{"compound": "PtCuAl2", "space_group": "#10", "system": "(001)-plane biaxial strain: +3%, cell clamped out of plane", "method": "PW91", "near-Fermi-level density of states (DOS, window half-width ≈ 0.2 eV) [states/eV per atom]": 0.346, "Fermi velocity averaged over the Fermi surface [10⁵ m/s]": 7.117}
{"compound": "TaVWN3", "space_group": "#38", "system": "-2.4% uniaxial deformation along [001]", "method": "DFT-r2SCAN", "near-Fermi-level density of states (DOS, window half-width ≈ 0.2 eV) [states/eV per atom]": 0.397, "E_strain [meV per atom]": 10.80, "applied uniaxial stress (σ > 0 for tension) [GPa]": -14.57}
{"compound": "In2AlAsSb2", "space_group": "#22", "system": "+3% equibiaxial strain in (001)", "method": "DFT-PBEsol", "near-Fermi-level density of states (DOS, window half-width ≈ 0.2 eV) [states/eV per atom]": 0.423, "E_strain [meV per atom]": 14.71, "direction-averaged in-plane stress σ_ip (positive for tension) [GPa]": 3.153}
{"compound": "MnFeNi2", "space_group": "#12", "system": "+1% uniaxial deformation along [100]", "method": "AM05", "remark": "not the ground state", "near-Fermi-level density of states (DOS, window half-width ≈ 0.2 eV) [states/eV per atom]": 1.545, "Fermi velocity averaged over the Fermi surface [10⁵ m/s]": 2.161, "DOS spin polarization near E_F [%]": 5.38, "largest on-site spin moment [μB]": 2.165}